Calculated properties

Formula & Space group & Case & Theory & Remark & E_surf [J/m2] \\
\hline
(001) NiLaGe2 surface & Cmcm & 4.2 Å film & r²SCAN+rVV10 & - & 1.4 \\
(10-10) Sn2In3PtY3 surface & P-62m & 6.5 Å film & optPBE-vdW & doubtful: it includes the strain energy of another functional's geometry & 0.8 \\
(010) NiPt3Co4 surface & Immm & 9.3 Å film & HISS & doubtful: it includes the strain energy of another functional's geometry & 1.7 \\
(010) CdMgS2 surface & Pmc21 & 21.1 Å film & BEEF-vdW & doubtful: it includes the strain energy of another functional's geometry & 0.4 \\
(010) Zn2Cd3SeTe4 surface & Imm2 & 4.4 Å film & r2SCAN & - & 0.3 \\
(100) Al2Ti2Hf surface & P4/mbm & 14.7 Å film & PBEsol & - & 2.1 \\
(010) Al2InSb3 surface & Cc & 6.7 Å film & HSE06 & - & 0.6 \\
(110) In2K3Br5 surface & I4/mmm & 13.0 Å film & r²SCAN+SOC & doubtful: it includes the strain energy of another functional's geometry & 0.1 \\
(11-20) BiSnPt2 surface & P-6m2 & 8.5 Å film & r²SCAN+SOC & - & 0.8 \\
(110) RhRu4Ti5 surface & P4/mmm & 8.6 Å film & r²SCAN+rVV10 & - & 2.9 \\
La3Ir & Pnma & (100) surface, 11.0 Å film & HSE06 & doubtful: it includes the strain energy of another functional's geometry & 0.9 \\
(10-10) AlAuHf surface & P-62m & 17.5 Å film & HSE06 & doubtful: it includes the strain energy of another functional's geometry & 2.1 \\